Within transition-state theory on optB88-vdW//r²SCAN+rVV10, the reaction O-H* + Ru(chd)(CO)3 → O-Ru(CO)3(chd·H)* (Ru(chd)(CO)3 = tricarbonyl(1,3-cyclohexadiene)ruthenium) at a full inhibitor layer of butylphosphonic acid (bound by BuPO3H2 + OH* → PC4H10O3* + H2O; 3.4 per nm²) on amorphous SiO2 with 4.1 OH per nm² (1.45 nm² cell, gas at 10 Pa) (remark: not checked against measurements; from a constrained structure, not a true saddle; one patch of a glass that a learned potential made; the final products' energy is unknown; the slab has a lower form; with estimated vibrations) is found to have a log10 of the net rate per site in s⁻¹, ignoring competing reactions (150 °C) of -52.7, a log10 of the net rate per site in s⁻¹, ignoring competing reactions (250 °C) of -43.0 and a log10 of the net rate per site in s⁻¹, ignoring competing reactions (350 °C) of -36.3.